DFT results

fcc plutonium(II) hydride by r2SCAN => nearest neighbours (Pu–H) 2.31 Å
ZrCl4 (space group Pca21) by r2SCAN+rVV10 => nearest neighbours (Zr–Cl) 2.32 Å